First-principles data

near-interface V_O–H defect in the m-HfO$_2$(001)/a-SiO$_2$ stack, within monoclinic HfO$_2$, 2.5 Å away from interface no. 1; HSE06 (remark: one site in one model; a metastable level; a nearby site is lower; a lower state of another sort isn't counted; this method missed its lab check); height of the +1/0 charge-state transition level above the valence band maximum of monoclinic HfO$_2$: 4.68 eV